compound  symmetry  case  theory  result
rhombohedral AlCu2Ca  No. 166  -  PET-OMat-S (machine-learned potential)  volume 19.5 Å³/atom
tetragonal PdCoSr2N  No. 123  Ba replacing Sr, site fraction 1/12  r2SCAN  substitution energy 0.27 eV
hexagonal BiZr2As  No. 194  Cd replacing Bi, site fraction 1/8  r2SCAN  substitution energy 1.84 eV
monoclinic Pt3Hf2S7Se3  No. 8  free-standing 2D crystal, 1-layer  rVV10  hole mass (harmonic mean over directions) 0.243 m_e